With PBE0-D3(BJ)/SMD//B3LYP-D4, we obtain for the breaking of the Si-N bond of the SiN_x model cluster SiH(OH)<sub>2</sub>-NHSiH<sub>3</sub> by the H<sub>3</sub>PO<sub>4</sub>/H<sub>3</sub>O⁺ pair in water (reactants plus 3 explicit H2O, preformed etchant complex conc. 1 M, associative mechanism) (remark: this method missed its lab check; the change with temperature is unreliable; ωB97M-V's Si-N barriers are far below those from measured etch rates) a log10 k (Eyring, per bond, k in s⁻¹, 80 °C, 1 M preassociated etchant) of 8.5 and a log10 k (Eyring, per bond, k in s⁻¹, 160 °C, 1 M preassociated etchant) of 7.5. Calculations on a Ni atom occupying a Zn lattice site (NiZn) in zinc-blende ZnS (F-43m, No. 216) (total magnetization (μB): 2 for q = 0, 1 for q = -1) with HSE06 yield a transition level ε(0/1-) measured from the VBM of 2.31 eV and a transition level ε(0/1-) measured down from the CBM of 1.06 eV. When ZnS (phase not stated) is measured, the defect level above the valence band is 2.48 eV (for Ni, single acceptor (0/-)).